Calculated properties

Formula & Space group & Method & Result \\
\hline
LiOs & P4/nmm & DFT-PBE & enthalpy of formation 0.2 eV per atom \\
LaRh & P6$_3$/mmc & DFT-PBE & V/N 25 Å^3/atom \\
Cs$_4$Li$_3$F$_7$ & C2/c & DFT-r2SCAN & V/N 20 Å^3/atom \\
BaIn$_2$As$_2$ & P6$_3$/mmc & DFT-HSE06 & calculated band-gap energy 0.1 eV \\